Simulation summary

HfPdNi2Ge2 (space group P4mm) by SevenNet-l3i5 (machine-learned potential) (remark: without LO-TO splitting) -> top optical phonon 272 cm⁻¹
ordered In0.5Al0.5Sb (space group P-4m2, tetragonal) by PET-OMat-S+D3(BJ) (machine-learned potential) -> volume 31.9 Å³ per atom